Calculated properties

formula, theory, Mo-O distance (new bond in the first product) [Å], Mo-O Mayer bond order (new bond in the first product), Hirshfeld charge on the Mo in the first product [e], H-N distance (new bond in the second product) [Å], H-N Mayer bond order (new bond in the second product)
the gas-phase protolysis Mo(N(CH3)2)4 + CH3CH(CH3)OH → Mo(CH3CH(CH3)O)(N(CH3)2)3 + HN(CH3)2, ωB97X-D3(BJ), 1.90, 0.88, 0.66, 1.01, 0.98